DFT results

With r2SCANh, we obtain for Pb2Cd2SnS5 (I4mm) (+1% biaxial strain in the (110) plane) a calculated energy gap of 0.83 eV. As measured, Ta2O5 (phase not stated) has a band gap of 3.85 eV (crystalline). With HSE, we obtain for B-Ta2O5 (C2/c) a calculated energy gap of 4.66 eV. Calculations on ordered AlSb0.5P0.5 (I-42d) (at 1 GPa) with HSE yield a calculated energy gap of 1.35 eV. With HSE, we obtain for double perovskite NaLa2TaO6 (-1.5% biaxial strain in the (001) plane, other dimensions held) a calculated energy gap of 5.77 eV.